Computed values

O interstitial in amorphous In-Zn-O (In:Zn = 1:3), site hosting a peroxo group at defect charge 0, one O having Zn neighbors at 1.98 and 2.00 Å, its partner Zn at 1.99 Å and In at 2.14 Å; DD-PBE0 (remark: a learned potential made the glass; not checked against measurements, and a related check on crystals missed; one site in one model; includes a lasting rearrangement of the glass); transition level below conduction band (0/-2) 0.86 eV; transition level above valence band (0/-2) 1.99 eV
zinc-blende CdTe (F-43m), Cl on Te's site next to interstitial H, charge 0, atom: Cd with 1 H at 1.87 Å, 3 Te at 2.84 to 2.97 Å and 1 Cl at 3.50 Å, 1.9 Å from the defect; PBEsol ΔSCF on r2SCAN geometries (remark: such values missed their lab check, which had only other elements); core-level Cd 3d binding-energy shift (relative to the perfect crystal) -0.03 eV
HfH(cyclo[CCHCHCHCH])Cp(NH) adsorbed on Hf/N-terminated HfN(100); rev-vdW-DF2; shortest bond from adsorbate Hf to surface N 2.40 Å; shortest bond from adsorbate Hf to surface Hf 3.20 Å; shortest bond from adsorbate C to surface Hf 2.34 Å; shortest bond from adsorbate H to surface Hf 1.93 Å; shortest bond from adsorbate N to surface Hf 2.04 Å; longest Hf-C bond length within the adsorbate 2.53 Å
Pt (platinum) (#225), Ni substituting for Pt at the unstable stacking fault for 1/6[11-2] slip on (111); RPBE on r2SCAN geometries (remark: not checked against measurements); segregation energy (on the site nearest the fault plane, negative if bound) 0.057 eV; segregation energy (on the lowest site near the fault, negative if bound) -0.019 eV
rearranged form of bare C54-TiSi2(001), after adsorbing 7.7 I per nm², removal of one surface atom as TiI2(g), 1.57 nm² cell; rev-vdW-DF2//r2SCAN+rVV10 (remark: not checked against measurements; a rebuilt layer, which a real surface needn't reach; an upper bound); removal energy (at the easiest site found, with any ligands taken from the surface) 3.05 eV
bare, distorted (100) surface of cubic TaN, C atom (bonded to H, C and 2 Co) of intact adsorbed dicobalt hexacarbonyl tert-butylacetylene, adsorption density 0.65 nm⁻²; PBEsol ΔSCF on r2SCAN+rVV10 geometries (remark: not checked against measurements; the thin slab distorts; the surface is metastable, as it has a lower form; a lower magnetic state wasn't used; partly dissociated, with a bond stretched by over 18%; the slab is probably too thin, so it may be 0.4 eV off); core-level C 1s binding-energy shift (relative to C bonded to H, C and 2 Co in gaseous CCTBA, after adding the adsorbate-free surface's work function) -3.20 eV
clean tantalum (110) surface, ordered monolayer of the amine C4H11N (R-NH2 → RNH2*, R = butyl), packing density 3.72 molecules/nm², 2 per supercell; rev-vdW-DF2 (remark: this kind of calculation missed its lab check; such changes were mostly too negative); change in work function on coating -2.59 eV
third transition state in the aqueous cleavage of the Hf-O bond of Hf(OH)3-OZr(OH)3 (a cluster model of doped or mixed HfO2) by H3PO4, 3 further explicit waters, etchant at 1 mol/L, a path on which the metal first binds the new group; at this point: Hf-O breaks; ωB97M-V/SMD//B3LYP-D4; Hf-O Wiberg bond order (bond to the leaving group) 0.13; intrinsic atomic orbital charge on the central Hf 1.76 e; intrinsic atomic orbital charge on the leaving O -0.68 e
Ni_i in amorphous Si4O5N2, E_F = (E_VBM + E_CBM)/2; DD-PBE0 on r2SCAN geometries (remark: not checked against measurements; a learned potential made the glass); most stable charge state 1 e
RuAl (ruthenium monoaluminide) (#221), random substitution of ruthenium by nickel, 6% of Ru sites, equivalent to 2.8 per 100 total lattice sites, no thermal vibrations, isotropic average; LDA + Kubo-Greenwood on PBEsol geometries; residual resistivity 6.4 μΩ cm; residual resistivity per defect concentration 2.3 μΩ cm per % of sites
In_4 on clean rutile TiO2(110), lowest-energy geometry found, no chemical reaction with the support; DFT (PBEsol) (remark: the same calculation in r2SCAN+rVV10 missed its lab check; a larger cell may hold a lower, longer shape; the program warned about an electronic state; depends on the slab's thickness); energy to detach one atom as an isolated adatom -0.62 eV
O vacancy holding one H in amorphous In-Ti oxide (In:Ti = 5:1), mean of the values at the individual sites; HSE06 hybrid DFT (remark: a learned potential made the glass; not checked against measurements; leaves out levels buried in the valence band, so may be too shallow; some of its traps are shallow in r2SCAN, and may ionise in a larger cell); filled Kohn-Sham defect level relative to the conduction band minimum (charge -1) -1.02 eV
W2C (tungsten hemicarbide) (#162), Fe replacing C (Fe_C), energetically preferred site among the inequivalent ones; r2SCAN meta-GGA (remark: not checked against measurements); solution energy (against bulk Fe and diamond) 3.89 eV
AlN (aluminium nitride), Pd replacing Al (Pd_Al), total magnetic moment 1 μB for q = +2 and 2 μB for q = +1; DD-r2SCAN (remark: such values missed their lab check); relaxation energy (charge +2, from the geometry of charge +1) 0.57 eV; Huang Rhys factor (charge +2, from the geometry of charge +1) 8.1; effective phonon energy (charge +2, along the +2/+1 configuration coordinate) 58 meV; relaxation energy (charge +1, from the geometry of charge +2) 0.64 eV; Huang Rhys factor (charge +1, from the geometry of charge +2) 8.9; effective phonon energy (charge +1, along the +2/+1 configuration coordinate) 61 meV
MgCp2 adsorbed on bare GaAs(110), coverage 0.74 × 10¹⁴ cm⁻², molecular state; r2SCAN+rVV10 (remark: this method missed its lab check; partly dissociated, with a bond stretched by over 18%); adsorption energy (negative if bound) -0.99 eV
monoclinic hafnium(IV) oxide, Zr replacing Hf adjacent to Mg replacing Hf (Zr_Hf–Mg_Hf), charge -1, spin 1/2, about C1 symmetry, nucleus: Zr with 7 O at 1.97 to 2.32 Å, part of the defect, 4.33 Å from the atom with the most spin; PBEsol on HSE06 geometries (remark: this charge is never the stable one; the isotropic part lacks core polarization); axial ⁹¹Zr hyperfine coupling b (A∥ = a + 2b) -0.39 MHz
a free-standing (101) film of 6 cation layers cut from anatase (I41/amd) TiO2, 2×1 cell, bare, doped with 1 Zn for Ti and 1 O vacancy per 39 Å² cell, dopants in the outermost cation layer; r2SCAN+rVV10 (remark: this method missed its lab check); segregation energy from the film's middle (negative if favorable) -1.152 eV per Zn
amorphous InGaZnO4 of low density (5.24 g/cm³), O atom (bonded to 1 In and 2 Ga; 3.25 Å from the defect) at an O vacancy with one H 3.9 Å away (charge -1; as H on metal; the missing O was bonded to 2 In and 1 Ga; the metals nearest to the vacant site are In at 1.6 Å, In at 2.0 Å, In at 2.9 Å, In at 3.5 Å and Ga at 3.5 Å); HSE06 on r2SCAN geometries (remark: such values missed their lab check; a learned potential made the glass; metals trap two of the electrons, and in HSE06 such forms are almost never as stable as charge +1); quadrupole coupling C_Q of ¹⁷O 5.54 MHz
amorphous Ga-Zn oxide (Ga:Zn = 1:5), Zn atom (bonded to 5 O at 2.04 to 2.12 Å), defect-free, quenched sample 5; LAK on r2SCAN geometries (remark: such values missed their lab check; a learned potential made the glass); quadrupole coupling C_Q of ⁶⁷Zn 12.1 MHz
Q³ α-cristobalite SiO2(101) surface (4.9 SiOH nm⁻²), band of the O-H stretch of OH bonded to Si (2 modes per cell) at the reacting site after the step O-Hf(C5H5)2Cl* + H2O → O-Hf(C5H5)2(OH)* + HCl (earlier: HfCp2Cl2 binds at O-H and loses Cl as HCl), simulation cell of 1.6 nm²; DFT (PBEsol) (remark: another conformer than in r2SCAN+rVV10; the product may have lower forms); mean length of the stretching bonds 0.972 Å
alpha-quartz germanium(IV) oxide, Br in an interstitial position (Br_i), in the lowest-energy configuration along its migration path; r2SCAN meta-GGA (remark: not checked against measurements); relaxation volume (charge +1, Fermi level at the valence band top) 27.3 Å³; relaxation volume (charge +1, Fermi level at the conduction band bottom) 33.9 Å³
H-terminated 4H-SiC(000-1) (one H per top C atom) after adsorption of 1.0 HCl per nm², cell area 0.98 nm²; r2SCAN+rVV10 (remark: a rebuilt layer, which a real surface needn't reach; on the hexagonally stacked one of this polytype's two terraces; this method missed its lab check on level shifts); shift of the vacuum level from the unmodified surface (against the potential deep in the slab) 0.74 eV
reaction C6H6* → cyclo[CCHCHCHCHCH]* + H* on Ru/Si-terminated CsCl-type RuSi(110) precovered with 14.4 Si per nm², A = 0.97 nm²; r2SCAN+rVV10//rev-vdW-DF2 (remark: the same calculation in rev-vdW-DF2 missed its lab check on clean surfaces' barriers); activation barrier from the adsorbed reactant 1.37 eV; energy of the transition state relative to the gas-phase reactant 0.84 eV
ordered AlSb0.125As0.875 (#216), Bi replacing Sb (Bi_Sb), ordered phase of the alloy; r2SCAN with HSE06 band edges; only stable charge 0.00 e
amorphous InZnO_x (In/Zn = 1/2), Zn atom (bonded to 3 O and 1 H; to 4 O without the defect; 1.65 Å from the defect) at an O vacancy holding one H (charge +1; as H on metal; the missing O was bonded to 3 Zn; nearest metals Zn at 1.7 Å, Zn at 1.8 Å, Zn at 2.7 Å, Zn at 2.9 Å and Zn at 3.2 Å); LAK on r2SCAN geometries (remark: such values missed their lab check; a learned potential made the glass); quadrupole coupling C_Q of ⁶⁷Zn 10.9 MHz
O vacancy near the interface of a Hf0.5Zr0.5O2 and SiO2 bilayer on Si(001), Hf0.5Zr0.5O2 outermost, 2.1 Å into the amorphous SiO2 from interface 2, the first interface of SiO2 with Hf0.5Zr0.5O2, at a site bonded to 2 Si; HSE06 hybrid DFT (remark: one site in one model; a metastable level; includes a wider rearrangement of the stack; not converged with the cell's size; this method missed its lab check); transition level above valence band of Si (+2/+1) 0.30 eV; transition level below conduction band of Si (+2/+1) 0.83 eV; transition level above valence band of amorphous SiO2 (+2/+1) 3.94 eV; transition level below conduction band of amorphous SiO2 (+2/+1) 3.53 eV; transition level above valence band of amorphous Hf0.5Zr0.5O2 (+2/+1) 3.40 eV; transition level below conduction band of amorphous Hf0.5Zr0.5O2 (+2/+1) 1.90 eV
cubic boron nitride, Cr replacing B (Cr_B), charge -2, spin 5/2, about Td symmetry, nucleus: B with 4 N at 1.48 to 1.59 Å, 2.58 Å from the atom with the most spin, mean of 12 alike; PBEsol on HSE06 geometries; isotropic ¹¹B hyperfine coupling a 2.24 MHz; axial ¹¹B hyperfine coupling b (A∥ = a + 2b) 1.03 MHz; quadrupole coupling eQVzz/h of ¹¹B -0.68 MHz; net spin on the atom (in its Voronoi cell) 0.040 electrons
Ti-for-Si substitution at the (111) twin interface in MnP-type NiSi, Si substitutional site, 1.6 Å off the boundary plane, 1 solute/1.14 nm²; r2SCAN meta-GGA (remark: not checked against measurements); segregation energy from a substitutional site in bulk NiSi (negative if bound) 0.24 eV
orthorhombic lead(II) zirconate, Co replacing Pb (Co_Pb), 4-fold oxygen-coordinated 4g site, mean bond distance 2.50 Å; r2SCAN meta-GGA; distance from the Co atom to its nearest neighbour, O (charge -3) 1.92 Å; displacement of the Co atom from the lattice site (charge -3) 1.59 Å
amorphous In-Ga-Zn-O (In:Ga:Zn = 5:1:6), Ga atom (bonded to 4 O; 2.58 Å from the defect) at interstitial H (charge +1; as a hydroxyl; nearest metals Zn at 2.4 Å, Ga at 2.6 Å, Zn at 2.6 Å, Zn at 2.7 Å and In at 2.8 Å); r2SCAN meta-GGA (remark: such values missed their lab check; a learned potential made the glass; the sign means little, as η is near 1); quadrupole coupling C_Q of ⁷¹Ga -9.8 MHz; field-gradient asymmetry η 0.96
silicon dangling bond back-bonded to three silicon atoms near the interface of HfO2 with Si(001), 0.6 Å into the Si from interface 1, the upper (001) face of Si against HfO2, total charge 0, reaction: Si-H + H′2 → Si-H′ + HH′; HSE06 hybrid DFT (remark: one path at one site in one model; an end point may not be fully relaxed; more than one step, with one saddle converged; this method missed its lab check); energy of the transition state relative to the neutral passivated site alone and H2 in the gas 2.63 eV
amorphous GaZnO_x (Ga/Zn = 1/2), Zn atom (with a share of the trapped electrons; neighbours O at 2.00, 2.13 and 2.19 Å; nearest metal Ga at 2.70 Å; 1.56 Å from the defect) at an O vacancy (charge 0; the missing O was bonded to 1 Ga and 2 Zn; nearest metals Zn at 1.6 Å, Zn at 1.6 Å, Ga at 1.6 Å, Zn at 3.3 Å and Zn at 3.4 Å); r2SCAN meta-GGA (remark: not checked against measurements; a learned potential made the glass; with the core hole its sign may differ); initial-state Zn 1s binding-energy shift (relative to its element's mean in the defect-free film) 1.16 eV; initial-state Zn 1s binding-energy shift (relative to the same atom without the defect) 1.26 eV